Calculated properties

DD-r²SCANH run on AuCdAlS3 in Cm finished: calculated band gap = 1.83 eV
MS-PBEl run on TiRh2Al3 in P4/mmm, -0.75% biaxial strain in the (001) plane finished: calculated band gap = 0.00 eV
DFT (r2SCAN) run on Al7P2As3Sb2 in R3m, rhombohedral finished: calculated band gap = 0.72 eV
DD-RSH-CAM run on LaTlSe2 in P6_3/mmc, hexagonal finished: calculated band gap = 2.36 eV